Calculated properties

crystal & case & functional & remark & result \\
\hline
Si(111) covered by 1 ML H (one per top Si atom) & etch step (*Si)GeH(OH)2 + H2O(g) → *SiH + GeH(OH)3(g) (H2O breaking the last Ge-Si back bond), 1.15 nm² surface cell & r2SCAN+rVV10 & - & equilibrium length of the newly formed Si-H bond in the optimized product structure 1.50 angstrom \\
(100) surface of Si$_{0.5}$Ge$_{0.5}$ in the 2×1 reconstruction with one H at each end of every dimer & etch step (*Si)SiF3 + HF(g) → *SiH + SiF4(g) (HF breaking the last Si-Si back bond; once the site has reacted with 2 HF), on the Si atom starting with three Si–F bonds (1.58, 1.59, 1.59 Å) and one Si–Si bond (2.33 Å), rupture of the 2.33 Å bond, 1.22 nm² per cell & r2SCAN+rVV10 & may include the relief of strain in an etched pit; one random arrangement of the alloy & Si–H distance of the newly created bond at the product geometry 1.49 angstrom \\